Calculated properties

* Zr3W2Si3 (P63/mcm): PBE density of states within about 0.4 eV of the Fermi energy 0.546 states/eV per atom
* WS3 (P6/mmm): rVV10 density of states within about 0.4 eV of the Fermi energy 0.540 states/eV per atom
* lautite (CuAsS) (Pnma, no. 62): PBE density of states within about 0.4 eV of the Fermi energy 0.102 states/eV per atom
* orthorhombic HfZr3Si8 (Amm2, no. 38): PBEsol density of states within about 0.4 eV of the Fermi energy 0.241 states/eV per atom
* cubic Pt4In5Ga3 (P-43m, no. 215): r²SCAN (remark: doubtful) density of states within about 0.4 eV of the Fermi energy 0.331 states/eV per atom
* cubic CuNi4GaSe8 (F-43m, no. 216), ε_biax = -1.5% in the (110) plane: PBE density of states within about 0.4 eV of the Fermi energy 0.582 states/eV per atom
* MgCuW2O8 (P2): optB88-vdW density of states within about 0.4 eV of the Fermi energy 0.229 states/eV per atom, spin polarisation near the Fermi level -71.29 %, maximum atom-resolved spin moment 0.585 μ_B
* monoclinic TiIr3O8 (C2/m, no. 12), under uniaxial strain of +3.6% in the [010] direction: WC density of states within about 0.4 eV of the Fermi energy 0.420 states/eV per atom
* HfNiSi4 (P2/c), at 9 GPa: PBEsol density of states within about 0.4 eV of the Fermi energy 0.376 states/eV per atom
* monoclinic Pb3C2Ge (Cm, no. 8): PBE+D3 density of states within about 0.4 eV of the Fermi energy 0.164 states/eV per atom
* orthorhombic TiTaO4 (Cmc2_1, no. 36), under 5 GPa pressure: PBE density of states within about 0.4 eV of the Fermi energy 0.379 states/eV per atom, spin polarisation near the Fermi level 65.88 %, maximum atom-resolved spin moment 0.735 μ_B
* orthorhombic Fe2OF3 (Cmcm, no. 63), ε_biax = -0.5% in the (001) plane: PBE (remark: not the ground state) density of states within about 0.4 eV of the Fermi energy 0.690 states/eV per atom, spin polarisation near the Fermi level -81.82 %, maximum atom-resolved spin moment 3.953 μ_B, ΔE vs. the undeformed cell 0.430 meV per atom, average in-plane normal stress (+ tensile, − compressive) -0.749 GPa
* monoclinic InBPAs (Pm, no. 6): PBEsol density of states within about 0.4 eV of the Fermi energy 0.100 states/eV per atom
* ZrTi3Si4 (Pmc21), Pmc21 order with 30% unlike pairs: PBEsol density of states within about 0.4 eV of the Fermi energy 0.393 states/eV per atom, configurational energy (P21/m ordering taken as zero) 3.272 meV per atom
* HfNbO4 (Pc), on the lattice of HfVO4: PBE density of states within about 0.4 eV of the Fermi energy 0.401 states/eV per atom
* trigonal W2NbCrN4 (P3m1, no. 156), ε_biax = -1% in the (0001) plane: r²SCAN density of states within about 0.4 eV of the Fermi energy 0.450 states/eV per atom, average in-plane normal stress (+ tensile, − compressive) -7.849 GPa
* CaHfCo5Ni5 (Cmm2), -3.6% uniaxial strain along [010]: LDA density of states within about 0.4 eV of the Fermi energy 1.368 states/eV per atom, spin polarisation near the Fermi level -42.80 %, maximum atom-resolved spin moment 1.317 μ_B, ΔE vs. the undeformed cell 11.58 meV per atom, axial stress under uniaxial loading (tensile positive) -7.984 GPa
* NbMoO4 (C2/m), -2.4% biaxial strain in the (010) plane: r²SCAN density of states within about 0.4 eV of the Fermi energy 0.242 states/eV per atom, ΔE vs. the undeformed cell 20.72 meV per atom, average in-plane normal stress (+ tensile, − compressive) -12.63 GPa
* trigonal In6PAs3Sb2 (P3m1, no. 156), ε_biax = +1.2% in the (0001) plane: r²SCAN density of states within about 0.4 eV of the Fermi energy 0.426 states/eV per atom, ΔE vs. the undeformed cell 2.184 meV per atom, average in-plane normal stress (+ tensile, − compressive) 1.112 GPa
* orthorhombic Au4In7Sb (Amm2, no. 38), under 2 GPa pressure: rVV10 density of states within about 0.4 eV of the Fermi energy 0.317 states/eV per atom
* cubic CdNi2O4 (Fd-3m, no. 227), FM: WC density of states within about 0.4 eV of the Fermi energy 0.514 states/eV per atom, spin polarisation near the Fermi level 77.39 %, maximum atom-resolved spin moment 0.751 μ_B
* rhombohedral Sc2Ge3S6 (R3m, no. 160): LDA density of states within about 0.4 eV of the Fermi energy 0.206 states/eV per atom
* orthorhombic CdSn5Se6 (Cmm2, no. 35): rVV10 density of states within about 0.4 eV of the Fermi energy 0.176 states/eV per atom
* hexagonal Hf2Ru2AsP (P-6, no. 174), ε_biax = +2% in the (0001) plane: LDA density of states within about 0.4 eV of the Fermi energy 0.581 states/eV per atom, ΔE vs. the undeformed cell 12.33 meV per atom, average in-plane normal stress (+ tensile, − compressive) 6.551 GPa
* HfTi3Si4 (Pm), +1.5% shear strain between [100] and [010]: PBE density of states within about 0.4 eV of the Fermi energy 0.392 states/eV per atom
* titanium aluminium carbide 312 MAX phase, ε_biax = -0.75% in the (0001) plane: PBEsol density of states within about 0.4 eV of the Fermi energy 0.328 states/eV per atom, ΔE vs. the undeformed cell 1.897 meV per atom, average in-plane normal stress (+ tensile, − compressive) -3.217 GPa
* orthorhombic WMo3N2 (Pmm2, no. 25): rSCAN density of states within about 0.4 eV of the Fermi energy 0.602 states/eV per atom
* orthorhombic W3TaSe4Te4 (Pmm2, no. 25): r²SCAN density of states within about 0.4 eV of the Fermi energy 0.230 states/eV per atom
* hexagonal NbMnFe4 (P-6m2, no. 187): PBEsol density of states within about 0.4 eV of the Fermi energy 1.100 states/eV per atom, spin polarisation near the Fermi level 2.74 %, maximum atom-resolved spin moment 3.301 μ_B
* orthorhombic VMo3Se8 (Imm2, no. 44): r²SCAN+rVV10 density of states within about 0.4 eV of the Fermi energy 0.329 states/eV per atom
* tetragonal MoAl2 (I4_1/amd, no. 141), ε_biax = +1% in the (001) plane: PBE density of states within about 0.4 eV of the Fermi energy 0.793 states/eV per atom, ΔE vs. the undeformed cell 1.619 meV per atom, average in-plane normal stress (+ tensile, − compressive) 1.637 GPa
* monoclinic Co6HfZr2Si6 (C2/m, no. 12), +1.5% strain along [100], no Poisson relaxation: LDA density of states within about 0.4 eV of the Fermi energy 0.564 states/eV per atom, ΔE vs. the undeformed cell 3.307 meV per atom, axial stress under uniaxial loading (tensile positive) 5.386 GPa